Computed values

melt-quenched amorphous InGaZnO$_4$ (quench rate 3 K/ps), H atom (of a hydroxyl; nearest O at 0.972 and 2.03 Å; its O has Zn at 1.97 Å (which has 4 O), Zn at 1.99 Å (5 O)) at interstitial H (charge +1; as a hydroxyl; nearest metals Zn at 2.4 Å, Zn at 2.5 Å, In at 2.7 Å, Ga at 2.7 Å and Zn at 2.8 Å); r²SCAN (remark: such values missed their lab check, which had only other elements; a learned potential made the glass; includes a lasting rearrangement of the glass); electric quadrupole coupling constant C_Q of the ²H nucleus: 0.273 MHz; asymmetry η$_Q$ of the quadrupole coupling tensor: 0.08